First-principles data

r2SCAN+D4 predicts that Ge2O3(OH)Cl [P1] has an atomic volume of 17.2 Å3/atom.